First-principles data

Task: estimate the r²SCAN ΔSCF on r²SCAN+rVV10 geometries result for a surface W atom (bonded to 10 W, and to Ti of the adsorbate; level with the adsorbate-free surface's top heavy atom; one of 2 alike) beside the adsorbed product of the step Ti(NMe2)3* → Ti(NMe2)2* + NMe2* (earlier: Ti(NMe2)4 dissociates at its bond to NMe2) on W(110) (clean surface) (surface concentration Γ = 0.88 nm⁻²) (remark: its lab check passed, but had no case like this; the product may have lower forms).
Answer: EB(W 4f7/2) (EF = 0, calibrated to one experimental line) 30.78 eV, W 4f7/2 CLS relative to the substrate component -0.61 eV, initial-state contribution to the W 4f7/2 core-level shift relative to the substrate peak -0.52 eV and screening component of the substrate-referenced tungsten 4f7/2 binding-energy shift -0.09 eV